At the HSE06 ΔSCF on r²SCAN geometries level, an O atom (neighbours Ga at 1.85 Å (which has 4 O), Ga at 1.90 Å (4 O), Ga at 1.98 Å (5 O)) in amorphous InGaZnO4 quenched at 270 K/ps (defect-free, quenched sample 6) (remark: not checked against measurements; a learned potential made the glass) shows an O 1s chemical shift in binding energy, referenced to the average of all O sites in the defect-free film of 0.31 eV.